DFT results

Within HSE06+D3(BJ), HfZrTiS6 (Cm, monoclinic) (ε_[010] = +2.4%, uniaxial) is found to have a theoretical E_g^dir of 1.387 eV.
Within DFT (LDA), pyrite-type SiN2 (+1.2% biaxial strain parallel to (001)) is found to have a theoretical E_g^dir of 5.668 eV.
Within RS-DDH, Ba2AuAs (Fm-3m) is found to have a theoretical E_g^dir of 1.118 eV.
AgZn2InS4 (I-42m, tetragonal) was studied in HISS, where its theoretical E_g^dir equals 2.758 eV and its harmonic mean of the directional hole effective masses equals 0.453 m_0.